1. CO2 in P6222: evGW0@r²SCAN calculated lowest direct bandgap 10.23 eV